{"compound": "amorphous Ga-Zn-O with Ga:Zn = 2:1", "system": "O atom (bonded to 3 Ga; to 2 Ga and 1 Zn without the defect; 3.67 Å from the defect) at an O vacancy holding one H (charge -1; as H on metal; the missing O was bonded to 2 Ga and 2 Zn; nearest metals Ga at 1.8 Å, Zn at 2.1 Å, Zn at 2.1 Å, Ga at 2.4 Å and Ga at 3.3 Å)", "method": "LAK on r2SCAN geometries", "remark": "such values missed their lab check; a learned potential made the glass; metals trap two of the electrons; includes a lasting rearrangement of the glass", "¹⁷O C_Q [MHz]": -3.39}
{"compound": "otherwise H-covered Si(110)", "system": "reaction C2H4(g) → C2H4* (addition to dangling bonds; one C atom bonds to each site) at two top atoms that face each other across a trough (bare Si and bare Si), 1.25 nm² cell", "method": "rev-vdW-DF2//r2SCAN+rVV10", "remark": "r2SCAN+rVV10 missed its lab check on barriers; the saddle may be that of another motion", "barrier height referenced to the adsorbed state [eV]": 0.35, "ΔE‡ measured from the infinitely separated reactants [eV]": -0.18, "reverse barrier height E_b,rev [eV]": 2.71}
{"compound": "SiH3 on Ru(0001) precovered with C5HF6O2 (hfac) at 1.3 per nm²", "system": "1.59 nm² cell, hfac: hexafluoroacetylacetonate", "method": "rev-vdW-DF2", "remark": "this method missed its lab check on clean surfaces; the clean surface's cell may differ in width", "coverage-induced change in adsorption energy from the clean surface (positive if weaker) [eV]": -0.02}
{"compound": "aqueous oxidation of the Si-Si bond of SiF3-SiH2BH3⁻ (a cluster model of boron-doped silicon) by H2O2", "system": "3 further explicit waters, etchant at 1 mol/L, multistep oxidation", "method": "DLPNO-CCSD(T)/CBS//B3LYP-D4 plus ωB97M-V/SMD solvation", "remark": "this method missed its lab check", "ΔG‡(25 °C, largest rise from reactants or any earlier minimum) [kJ/mol]": 92.0, "common logarithm of the transition-state theory (TST) rate per bond per second in 1 molar etchant at 25 °C": -3.3}